Simulation summary

SevenNet-0 (machine-learned potential) gives Al2Co2Ge (P-3m1) (remark: without LO-TO splitting) a highest-frequency Γ mode without LO–TO splitting of 329 cm⁻¹. HSE06 hybrid DFT gives La2PtPb3 (Imm2) a calculated bandgap energy of 0.00 eV.